{"formula": "C4H6ClLiN2", "sg": "Pca2_1", "xc": "r²SCAN+rVV10", "average self-force constant of Li [N/m]": 64, "average self-force constant of C [N/m]": 864, "average self-force constant of N [N/m]": 680, "average self-force constant of H [N/m]": 220, "average self-force constant of Cl [N/m]": 46}
{"formula": "Ta9VO25", "sg": "I-4", "xc": "r2SCAN meta-GGA", "average self-force constant of Ta [N/m]": 531, "average self-force constant of V [N/m]": 765, "average self-force constant of O [N/m]": 247}
{"formula": "Cs3Ca2MgCl9 (cesium calcium magnesium chloride)", "sg": "P-3m1", "xc": "r²SCAN+rVV10", "average self-force constant of Cs [N/m]": 23, "average self-force constant of Ca [N/m]": 109, "average self-force constant of Mg [N/m]": 85, "average self-force constant of Cl [N/m]": 53}
{"formula": "CoSbS", "sg": "P2_13", "xc": "r2SCAN meta-GGA", "average self-force constant of Co [N/m]": 205, "average self-force constant of Sb [N/m]": 195, "average self-force constant of S [N/m]": 165}
{"formula": "T2-MgAl2C2", "xc": "r2SCAN meta-GGA", "average self-force constant of Mg [N/m]": 98, "average self-force constant of Al [N/m]": 286, "average self-force constant of C [N/m]": 247}
{"formula": "SrCa2Te3 (strontium calcium telluride)", "sg": "Immm", "xc": "r²SCAN+rVV10", "average self-force constant of Sr [N/m]": 74, "average self-force constant of Ca [N/m]": 58, "average self-force constant of Te [N/m]": 72}
{"formula": "TlSmSe2 (thallium samarium selenide)", "sg": "R-3m", "xc": "r²SCAN+rVV10", "average self-force constant of Tl [N/m]": 26, "average self-force constant of Sm [N/m]": 113, "average self-force constant of Se [N/m]": 79}
{"formula": "Mg2CrWO6", "sg": "P1", "xc": "r²SCAN+U", "average self-force constant of Mg [N/m]": 171, "average self-force constant of Cr [N/m]": 337, "average self-force constant of W [N/m]": 558, "average self-force constant of O [N/m]": 226}
{"formula": "Cs7Au5O2 (cesium gold oxide)", "sg": "Immm", "xc": "r2SCAN meta-GGA", "average self-force constant of Cs [N/m]": 27, "average self-force constant of Au [N/m]": 52, "average self-force constant of O [N/m]": 119}
{"formula": "intermetallic La3Cu3Bi4", "sg": "I-43d", "xc": "r²SCAN+rVV10", "average self-force constant of La [N/m]": 94, "average self-force constant of Cu [N/m]": 66, "average self-force constant of Bi [N/m]": 104}
{"formula": "perovskite RbCuF3", "sg": "I4/mcm", "xc": "r2SCAN meta-GGA", "average self-force constant of Rb [N/m]": 52, "average self-force constant of Cu [N/m]": 236, "average self-force constant of F [N/m]": 92}
{"formula": "CsMgSb (cesium magnesium antimonide)", "sg": "P4/nmm", "xc": "r²SCAN+rVV10", "average self-force constant of Cs [N/m]": 29, "average self-force constant of Mg [N/m]": 62, "average self-force constant of Sb [N/m]": 78}